First-principles data

[optB86b-vdW on r2SCAN geometries] vanadium nitride (VN) (space group P-6m2, No. 187), Ni dissolved, Δμ_i ≤ 0 and vacancy E_f ≥ 0 as the only bounds on the rich limits, no limits from other compounds (remark: not checked against measurements): equilibrium activation energy for diffusion by the interstitial mechanism, relative to its most stable site (V-rich limit) = 6.33 eV, equilibrium activation energy for diffusion by the interstitial mechanism, relative to its most stable site (N-rich limit) = 9.07 eV
[DFT (r2SCAN)] rhodium silicide (RhSi) (space group Pnma, No. 62), Cu dissolved, Δμ_i ≤ 0 and vacancy E_f ≥ 0 as the only bounds on the rich limits, no limits from other compounds (remark: not checked against measurements): equilibrium activation energy for diffusion by the interstitial mechanism, relative to its most stable site (Rh-rich limit) = 2.17 eV, equilibrium activation energy for diffusion by the interstitial mechanism, relative to its most stable site (Si-rich limit) = 3.01 eV
[PBEsol on r2SCAN geometries] dinickel silicide (Ni2Si) (space group Pnma, No. 62), Li dissolved, Δμ_i ≤ 0 and vacancy E_f ≥ 0 as the only bounds on the rich limits, no limits from other compounds (remark: not checked against measurements): equilibrium activation energy for diffusion by the interstitial mechanism, relative to its most stable site (Ni-rich limit) = 4.16 eV, equilibrium activation energy for diffusion by the interstitial mechanism, relative to its most stable site (Si-rich limit) = 3.93 eV